Simulation summary

[r2SCAN+rVV10] unterminated a-Al₂O₃ slab, etch step Cl2(g) → Cl (on 1 Al) + Cl (on 1 O), with the surface's Al-O formed (Cl2 breaking its Cl-Cl bond), 1.11 nm² cell (remark: one patch of a glass that a learned potential made; so low a frequency is only rough): TS imaginary frequency (lower bound) = 118 cm-1
[r2SCAN+rVV10] otherwise clean Si(001)-2×1, reaction SnCl3* → SnCl2* + Cl* (decomposition of an adsorbed fragment; the group's Cl moves to a surface Si atom that is three or more bonds from its site, and its Sn atom bonds to a surface Si atom that is three or more bonds from its site) at neighbouring atoms of two dimers in one row (Si-SnCl3 and Si-Cl), 2.36 nm² cell (remark: the surface rearranged as it relaxed; so low a frequency is only rough): TS imaginary frequency (lower bound) = 33 cm-1
[r2SCAN+rVV10] α-cristobalite SiO2(101) with 4.9 single silanols per nm², reaction O-Si(SiCl3)(OH)2* + H2O → O-Si(OH)3* + SiHCl3 (co-reactant's ligand exchange; following O-H* + Si2Cl6 → O-Si(SiCl3)Cl2* + HCl and then O-Si(SiCl3)Cl2* + H2O → O-Si(SiCl3)Cl(OH)* + HCl and then O-Si(SiCl3)Cl(OH)* + H2O → O-Si(SiCl3)(OH)2* + HCl; the grafted Si is bonded to one O of the surface; SiCl3 = trichlorosilyl), 1.63 nm² cell (remark: so low a frequency is only rough): TS imaginary frequency (lower bound) = 80 cm-1
[r2SCAN+rVV10] H-terminated Ge(001)-(2×1), reaction Si2H6(g) + H* → SiH3* + SiH4(g) (exchange with a surface group; the molecule's Si atom gives one of its own H atoms to the leaving group, and takes the surface's) at a surface Sn atom next to Ge, 2.56 nm² cell: lower bound on the TS imaginary frequency = 41 cm-1